| compound | space group | method | result | measured |
|---|---|---|---|---|
| TiAgAu2P5 | Pm | r2SCAN+rVV10 | formation energy per atom -0.27 eV atom⁻¹ | - |
| Ca2ZnIrO6 | P21/c | r2SCAN | average volume per atom 11.5 Å³/atom | - |
| Ti2Co2In | I4/mmm | a learned potential, on a structure that the potential relaxed and DFT didn't | equilibrium volume V$_0$ from ML force field relaxation only (no DFT relaxation) 14.57 Å³/atom; MLIP formation energy (MLIP-relaxed structure, no DFT relaxation) -0.188 eV atom⁻¹; MLIP energy above competing phases (MLIP-relaxed structure, no DFT relaxation) 126 meV atom⁻¹ | - |
| Rb2CrTe2 | Cmce | r2SCAN+rVV10 | average volume per atom 35.2 Å³/atom | - |
| tetragonal LaMn$_3$AlN$_4$ | P$\bar{4}$, #81 | r2SCAN | maximum local magnetic moment 3.54 Bohr magnetons; saturation magnetization 0.00 T; energy change from FM to the most stable non-FM ordering -343 meV per magnetic atom | - |
| takedaite (tricalcium diborate) | - | PBE0 | formation energy per atom -3.01 eV atom⁻¹ | formation enthalpy -3421.3 kJ/mol (298 K) |
| rhombohedral SrGe$_2$Si$_2$O$_7$ | R$\bar{3}$, #148 | r2SCAN | average volume per atom 14.2 Å³/atom | - |
| tetragonal MnTiN | P4/mmm, #123 | PBEsol | K$_0$ 259 GPa | - |